When 2-atom Ir cluster on the Al(111) surface (lowest-energy isomer located, incl. any surface reaction) is calculated with r2SCAN+rVV10 (remark: it reacts with the surface, and a lower structure may well be missing), the shortest Ir-Ir distance within the cluster is 3.11 Å and the adhesion energy against the free cluster frozen in this shape (positive if bound) is 16.00 eV.